Simulation summary

| crystal | space group | system | method | remark | result |
|---|---|---|---|---|---|
| ZnHgTe₂ | P3m1 | in the CdZnTe₂ lattice | LDA | - | lowest optical phonon at the zone centre (negative if imaginary) 26.30 cm⁻¹ |
| CuMgO2 | P-6m2 | - | MACE-MPA-0 (machine-learned potential) | - | lowest optical phonon at the zone centre (negative if imaginary) 172.2 cm⁻¹ |
| GaIn₃P₄ | Amm2 | - | MACE-MPA-0 (machine-learned potential) | - | lowest optical phonon at the zone centre (negative if imaginary) 57.68 cm⁻¹ |
| WTiO₅ | Pmm2 | - | SevenNet-0 (machine-learned potential) | - | lowest optical phonon at the zone centre (negative if imaginary) 30.15 cm⁻¹ |
| BAlN₂ | P4̄m2 | - | PBE | - | lowest optical phonon at the zone centre (negative if imaginary) 425.0 cm⁻¹; mean electronic relative permittivity 4.833; long-wavelength refractive index (mean over directions) 2.199; birefringence (extraordinary less ordinary index) 0.007 |
| CuGeP₂ | I4̄2d | - | PET-OMat-S (machine-learned potential) | - | lowest optical phonon at the zone centre (negative if imaginary) 96.26 cm⁻¹ |
| ZnMg₃O₄ | Pm3̄m | (001) in-plane biaxial strain of +2% | PBE | - | lowest optical phonon at the zone centre (negative if imaginary) 161.8 cm⁻¹ |
| Sn₂Cu₅Pd | Pm | - | SevenNet-0 (machine-learned potential) | - | lowest optical phonon at the zone centre (negative if imaginary) 71.12 cm⁻¹ |
| GeSi3 | P-6m2 | +0.75% biaxial strain in the (11-20) plane | PBEsol | - | lowest optical phonon at the zone centre (negative if imaginary) 65.60 cm⁻¹ |
| Li2NbAsO6 | R3 | - | PBE | - | lowest optical phonon at the zone centre (negative if imaginary) 151.8 cm⁻¹; mean electronic relative permittivity 4.364; long-wavelength refractive index (mean over directions) 2.089; birefringence (extraordinary less ordinary index) -0.415 |
| Ge₃Si₅ | Pmm2 | (001)-plane biaxial strain: +4.5%, cell clamped out of plane | Tersoff (force field) | - | lowest optical phonon at the zone centre (negative if imaginary) 122.2 cm⁻¹ |
| Ag₂Sr₂CTe | P6̄m2 | - | PET-OMat-S (machine-learned potential) | - | lowest optical phonon at the zone centre (negative if imaginary) -65.33 cm⁻¹ |
| tetragonal TiBaO₃ | P4mm | (100) in-plane biaxial strain of +1.5% | SevenNet-0 (machine-learned potential) | - | lowest optical phonon at the zone centre (negative if imaginary) -185.8 cm⁻¹ |
| AlB2N3 | P63/mcm | - | rev-vdW-DF2 | - | lowest optical phonon at the zone centre (negative if imaginary) -29.47 cm⁻¹ |
| MgPb₂S₂Se | P3̄m1 | (0001) in-plane biaxial strain of +2% | SevenNet-l3i5 (machine-learned potential) | - | lowest optical phonon at the zone centre (negative if imaginary) 38.77 cm⁻¹ |
| WMo2N3 | Cm | - | PET-MAD-S 1.6 (machine-learned potential) | - | lowest optical phonon at the zone centre (negative if imaginary) 102.2 cm⁻¹ |
| α-LiAlO2 | R-3m | - | PBEsol | - | lowest optical phonon at the zone centre (negative if imaginary) 256.4 cm⁻¹ |
| SnPbF₂Br₂ | P4mm | - | PET-MAD-S 1.6 (machine-learned potential) | - | lowest optical phonon at the zone centre (negative if imaginary) -84.99 cm⁻¹ |
| FeBi₂ScO₆ | R3 | - | PET-OMat-S (machine-learned potential) | not the ground state | lowest optical phonon at the zone centre (negative if imaginary) 81.74 cm⁻¹ |
| Cd₆S₅Se | P3m1 | - | PET-MAD-S 1.6 (machine-learned potential) | - | lowest optical phonon at the zone centre (negative if imaginary) 22.24 cm⁻¹ |
| Bi₂AlGa | P4̄m2 | [100], [001] shear strain component = +3% | SevenNet-0 (machine-learned potential) | - | lowest optical phonon at the zone centre (negative if imaginary) 47.47 cm⁻¹ |
| BN | - | nanosheet, in-plane εxx = εyy = +2.4% | r²SCAN | - | lowest optical phonon at the zone centre (negative if imaginary) 832.4 cm⁻¹ |
| BiZr | P6₃/mmc | - | PBEsol | - | lowest optical phonon at the zone centre (negative if imaginary) 66.95 cm⁻¹ |
| 1T-TaSe₂ | P3̄m1 | (0001)-plane biaxial strain: -2.25%, cell clamped out of plane | rev-vdW-DF2 | - | lowest optical phonon at the zone centre (negative if imaginary) 154.3 cm⁻¹ |
| Mg2STe | P63mc | - | PET-OMat-S (machine-learned potential) | - | lowest optical phonon at the zone centre (negative if imaginary) 24.64 cm⁻¹ |
| D022 NbAl3 | I4/mmm | +0.75% shear strain between [110] and [001] | PET-OMat-S (machine-learned potential) | - | lowest optical phonon at the zone centre (negative if imaginary) 175.4 cm⁻¹ |
| InScN₂ | P4/mmm | +1.5% uniaxial deformation along [001] | PET-OMat-S+D3(BJ) (machine-learned potential) | - | lowest optical phonon at the zone centre (negative if imaginary) 155.9 cm⁻¹ |
| Hf2WC3 | I4/mmm | - | PBEsol | - | lowest optical phonon at the zone centre (negative if imaginary) 129.3 cm⁻¹ |
| Pd2Au3Ag2Si3 | P2/m | - | PET-OMat-S (machine-learned potential) | - | lowest optical phonon at the zone centre (negative if imaginary) 35.74 cm⁻¹ |
| Ga₂TeSe | - | nanosheet | LDA | - | lowest optical phonon at the zone centre (negative if imaginary) 49.18 cm⁻¹ |
| Cd3SnS4 | Pm-3m | - | PET-OMAD-S (machine-learned potential) | - | lowest optical phonon at the zone centre (negative if imaginary) 52.11 cm⁻¹ |
| TiZr₂Pb₃O₉ | Amm2 | - | MACE-MPA-0 (machine-learned potential) | - | lowest optical phonon at the zone centre (negative if imaginary) -84.93 cm⁻¹ |